First-principles data

When Ba2PdAuSb2 [P-6m2] is calculated with r2SCAN+rVV10, the density of states at the Fermi level is 0.22 per eV per atom.
When Sr3Pd4Ge4 [Immm] is calculated with r2SCAN, the density of states at the Fermi level is 0.44 per eV per atom.